- HfCl$_{4}$ adsorbed on the hydroxylated bixbyite In$_{2}$O$_{3}$ (111) surface (3.4 bridging OH nm⁻²), coverage 0.56 per nm², reacted: split into HfCl3 (on In and O) and Cl (on In), 1 Hf-Cl bond opened: HSE06-D3//r²SCAN+rVV10 (remark: not checked against measurements; other products may be lower) reactive adsorption energy from the gas (negative if exothermic) -3.79 eV
- atomic O adsorbed on α-cristobalite SiO2(101) with 4.9 single silanols per nm², coverage 0.61 per nm², reacted: O2H (with OH from the surface, on Si): rev-vdW-DF2//r²SCAN+rVV10 (remark: the same calculation in r2SCAN+rVV10 missed its lab check; other products may be lower) reactive adsorption energy from the gas (negative if exothermic) -2.21 eV
- MgCp2 adsorbed on Ge(100)-(2×1), with one Cl on each dimer atom, coverage 0.78 per nm², reacted: MgC10H10Cl (with Cl from the surface, on Cl and Ge), 4 Mg-C bonds opened: ωB97M-V//r²SCAN+rVV10 (remark: not checked against measurements; other products may be lower) reactive adsorption energy from the gas (negative if exothermic) -1.25 eV
- acetylacetone (enol) adsorbed on Si(111), with one H on each top Si atom, coverage 0.87 per nm², reacted: C5H9O2 (with H from the surface, on Si): RPBE-D3//r²SCAN+rVV10 (remark: not checked against measurements; other products may be lower) reactive adsorption energy from the gas (negative if exothermic) -0.85 eV
- atomic O adsorbed on chlorinated α-Al2O3(0001), with 5.1 terminal Cl and 5.1 bridging OH per nm², coverage 0.73 per nm², reacted: OCl (with Cl from the surface, on Al): RPBE-D3//r²SCAN+rVV10 (remark: not checked against measurements; other products may be lower) reactive adsorption energy from the gas (negative if exothermic) -2.45 eV
- Si$_{2}$Cl$_{6}$ adsorbed on the hydroxylated bixbyite Y$_{2}$O$_{3}$ (111) surface (3.1 bridging OH nm⁻²), coverage 0.52 per nm², reacted: split into Si2Cl5 (on O and Y) and Cl (on Y), 1 Si-Cl bond opened: ωB97M-V//r²SCAN+rVV10 (remark: not checked against measurements; other products may be lower) reactive adsorption energy from the gas (negative if exothermic) -5.40 eV
- clean beta-phase Ga$_{2}$O$_{3}$(010) substrate after GaCl$_{3}$ adsorption, coverage 0.73 per nm², reacted: split into GaCl2 (on Ga and O) and Cl (on Ga), 1 Ga-Cl bond opened: rev-vdW-DF2//r²SCAN+rVV10 (remark: not checked against measurements; counts from the monomer, though the vapour can be largely dimers; the surface is metastable, as it has a lower form; other products may be lower) reactive adsorption energy from the gas (negative if exothermic) -3.37 eV
- SiHMe3 adsorbed on amorphous Si3N4 with 4.3 NH2 and 4.3 NH per nm², coverage 0.86 per nm², reacted: split into SiC3H9 (on N) and H (on Si), 1 Si-H bond opened: r²SCAN+rVV10 (remark: not checked against measurements; one small patch, and a learned potential made the glass; the surface is metastable, as it has a lower form; other products may be lower) reactive adsorption energy from the gas (negative if exothermic) -0.71 eV
- MoOCl$_{4}$ adsorbed on the clean anatase TiO$_{2}$(101) surface, coverage 0.86 per nm², reacted: split into MoOCl3 (on O and Ti) and Cl (on Ti), 1 Mo-Cl bond opened: ωB97M-V//r²SCAN+rVV10 (remark: not checked against measurements; other products may be lower) reactive adsorption energy from the gas (negative if exothermic) -1.75 eV
- Hacac(enol)/clean MgO(100) adsorption system, coverage 0.71 per nm², reacted: split into C5H7O2 (on Mg) and H (on O), 1 O-H bond opened: rev-vdW-DF2//r²SCAN+rVV10 (remark: other products may be lower) reactive adsorption energy from the gas (negative if exothermic) -1.14 eV
- adsorbed H$_{2}$O$_{2}$ on the O-terminated TiN(111) surface, where O fully occupies the next N layer and every third O carries one H, coverage 1.08 per nm², reacted: split into 2 × OH (on Ti), 1 O-O bond opened: vdW-DF2 (remark: not checked against measurements; an idealized termination; other products may be lower) reactive adsorption energy from the gas (negative if exothermic) -5.47 eV
- MeSO3H adsorbed on hydroxylated monoclinic HfO2(-111), with 2.3 terminal OH and 2.3 bridging OH per nm², coverage 0.76 per nm², reacted: split into CH3SO3 (on Hf) and H (on O), 1 O-H bond opened: RPBE-D3//r²SCAN+rVV10 (remark: not checked against measurements; other products may be lower) reactive adsorption energy from the gas (negative if exothermic) -2.00 eV